Crystal, Case, Functional, Remark, "ETS − EIS, with the reactants adsorbed separately as the initial state [eV]"
step in which adsorbed CH3C(C)C(CH)CH3 and adsorbed O react to give adsorbed CH3C(C)C(C)CH3 and adsorbed OH on Ru(10-11), -, rev-vdW-DF2, this method missed its lab check, 1.37
conversion of surface-bound Al(CH3)3 and MoF6 into surface-bound Al(CH3)3F and MoF5 on Mo(110), -, r²SCAN+rVV10//rev-vdW-DF2, "the same calculation in rev-vdW-DF2 missed its lab check; an adsorbed state has a lower form, perhaps behind a barrier; only an estimate, as no saddle converged; the top lies below the separated reactants or products", -0.55
reaction Rh(C2H4)2(acac)* + H* → Rh(C2H4)2* + Hacac* on Rh(211), "Hacac: acetylacetone (enol), acac: acetylacetonate", rev-vdW-DF2, "this method missed its lab check; only an estimate, as no saddle converged", 1.32
step in which adsorbed Ir(CH2CHCH2) and adsorbed O react to give adsorbed Ir(CH2CHCH) and adsorbed OH on Ir(211), -, RPBE//rev-vdW-DF2, -, 1.60